DFT results

CuAsN₂ (space group Fdd2), I-42d order by Hartree-Fock -> median ħω of optical transitions 16.73 eV
TiSeS₄ (space group P2/m), -3.6% biaxial strain in the (100) plane, other dimensions held by DFT-LDA -> median ħω of optical transitions 1.966 eV
ordered Ir₂Te₁.₂₅S₁.₇₅ (space group P1), -1.2% biaxial strain in the (001) plane by r²SCAN -> median ħω of optical transitions 2.495 eV, E(ε) − E(0) 5.689 meV per atom, mean in-plane stress (negative in compression) -4.035 GPa
Ag2HgSiS4 (space group Pmn21), -4.5% biaxial strain in the (001) plane, other dimensions held by GGA-PBEsol -> median ħω of optical transitions 4.957 eV, E(ε) − E(0) 42.27 meV per atom, mean in-plane stress (negative in compression) -7.223 GPa
ordered SrHf₀.₅Ti₀.₅O₃ (space group P4/mmm), at 7.5 GPa by r²SCAN -> median ħω of optical transitions 8.150 eV
Pd3ZnO6 (space group Cmmm), -1.5% uniaxial strain along [010] by r²SCAN -> median ħω of optical transitions 2.708 eV, E(ε) − E(0) 2.117 meV per atom, σ (uniaxial, tension positive) -3.892 GPa
mercury lead sulfide (HgPbS) (space group P3m1), on the lattice of HgGeS by r2SCAN+rVV10 -> median ħω of optical transitions 2.552 eV
ordered Tl₂Cd₀.₅Hg₀.₅S₂ (space group P2/m), on the lattice of Tl4CdHgSe4 by GGA-PBEsol -> median ħω of optical transitions 3.478 eV
sodium fluoride (NaF₅) (space group I4₁/amd), at 10 GPa by GGA-PBEsol -> median ħω of optical transitions 1.358 eV
N (space group Immm) by HSE06+BSE -> median ħω of optical transitions 11.64 eV
NaLiHfTeO₆ (space group R3) by r²SCAN -> median ħω of optical transitions 10.00 eV
Bi₂Ge₂Se₇ (space group C2/m) by mTASK -> median ħω of optical transitions 3.088 eV
cadmium arsenide (CdAs₂) (space group I4₁22) by r²SCAN -> median ħω of optical transitions 3.331 eV
ordered Sc₀.₁₂₅Al₀.₇₅Ga₀.₁₂₅N (space group P3m1) by r²SCAN -> median ħω of optical transitions 8.726 eV
magnesium niobium oxide (Mg₃Nb₂O₈) (space group C2/m), -2% uniaxial strain along [100] by r²SCAN -> median ħω of optical transitions 8.747 eV, E(ε) − E(0) 2.363 meV per atom, σ (uniaxial, tension positive) -2.995 GPa
CO14 (space group R-3m) by r2SCAN+D3(BJ) -> median ħω of optical transitions 9.509 eV
Sr₂GeO₄ (space group I4/mmm) by BEEF-vdW -> median ħω of optical transitions 8.800 eV
Na₂HgSiSSe₃ (space group Cm) by r²SCAN -> median ħω of optical transitions 5.395 eV
β-PbO by DFT-LDA -> median ħω of optical transitions 4.663 eV
orthorhombic SiS2 (space group Ibam), -4.5% biaxial strain in the (010) plane, other dimensions held by RS-DDH (remark: doubtful: the result may owe much to the strain of another method's geometry) -> median ħω of optical transitions 9.438 eV
KRhGeS₄ (space group Imma), on the lattice of AgRhGeS4 by GGA-PBEsol -> median ħω of optical transitions 4.138 eV
HfSi₃C₄ (space group P-43m), Imm2 order with 50% unlike pairs by M06-HF -> median ħω of optical transitions 11.94 eV
BaSc₂Te₄O₁₂ (space group P-1), -3.6% uniaxial strain along [100] by GGA-PBEsol -> median ħω of optical transitions 6.782 eV, E(ε) − E(0) 4.415 meV per atom, σ (uniaxial, tension positive) -2.241 GPa
KNaPo (space group P4/nmm) by WC -> median ħω of optical transitions 3.960 eV
lead iron hydride (Pb₂FeH₆) (space group Fm-3m) by r²SCAN -> median ħω of optical transitions 5.015 eV
lithium silver chromium oxide (LiAgCrO₄) (space group I-4), +3.6% uniaxial strain along [001], other dimensions held by GGA-PBEsol -> median ħω of optical transitions 4.276 eV, E(ε) − E(0) 3.096 meV per atom, σ (uniaxial, tension positive) 2.264 GPa
CaSbO₃ (space group R-3), +3% shear strain between [11-20] and [0001] by r²SCAN -> median ħω of optical transitions 6.502 eV, E(ε) − E(0) 2.108 meV per atom, τ_shear 1.591 GPa
CsTaSb₂O₈ (space group C2/m) by LAK -> median ħω of optical transitions 8.428 eV
strontium calcium bismuth selenide (Sr₂Ca₂Bi₂Se) (space group I4/mmm) by GGA-PBEsol -> median ħω of optical transitions 2.483 eV, directionally averaged hole effective mass (harmonic mean) 0.132 m0
sodium copper selenide (NaCuSe) (space group Cmme) by TM -> median ħω of optical transitions 4.623 eV
sodium scandium tungsten oxide (NaScW₂O₈) (space group P-3m1), on the lattice of NaAlW2O8 by GGA-PBEsol -> median ħω of optical transitions 7.583 eV
beta-GaSe (space group P6₃/mmc), -0.5% uniaxial strain along [0001] by r2SCAN+D3(BJ) -> median ħω of optical transitions 5.112 eV, E(ε) − E(0) 0.142 meV per atom, σ (uniaxial, tension positive) -0.232 GPa